Simulation summary

trigonal SrZn₂F₆ [P3̄1m], neutral vacancy on the F sublattice (V_F), 27-atom cell, μ_i = μ_i(pure element); DFT (PBEsol); formation enthalpy 5.47 eV
KSrBi, (10-10) film, approximately 10 Å thick, with P on the outermost Bi sites; DFT (r2SCAN); electron work function 3.11 eV
Pb5S2Se3 [C2/m], neutral Pb vacancy (next to 3 S and 3 Se), 30-atom cell, from the pure elements; PET-OMAD-S (machine-learned potential); formation enthalpy 1.66 eV
L12 PdCu₃ [Pm3̄m], substitutional Sn on the Pd site (Sn_Pd), 1/8 substitution; DFT (r2SCAN); energy of substitution 0.29 eV
TaW3S7Se [Pm], Cl substituting for S (site 5 of 7), 1 in 28; PET-OMat-S (machine-learned potential) (remark: doubtful: it includes the strain energy of another functional's geometry); energy of substitution -0.14 eV
Pt3In8Ga [Pm-3m], Co substituting for Pt, 1 in 6; hybrid DFT (HSE06); energy of substitution 2.71 eV
orthorhombic Ta₂CN [Cmc2₁]; r2SCAN+D3(BJ)-ATM; average DOS within approximately ±0.4 eV of the Fermi level 0.498 states/eV per atom
trigonal Ni₂In₃ [P3̄m1], substitutional Mo on the Ni site (Mo_Ni), 1/12 substitution; DFT (PBEsol) (remark: doubtful); energy of substitution 2.16 eV